| crystal | system | functional | remark | C_Q(¹⁷O) [MHz] |
|---|---|---|---|---|
| amorphous InGaZnO4 of low density (4.75 g/cm³) | O atom (bonded to 1 In and 2 Ga; 3.26 Å from the defect) at interstitial H (charge +1; as a hydroxyl; nearest metals Ga at 2.6 Å, In at 2.8 Å, Ga at 2.9 Å, Zn at 3.0 Å and Zn at 3.4 Å) | HSE06 on r2SCAN geometries | such values missed their lab check; a learned potential made the glass | -5.61 |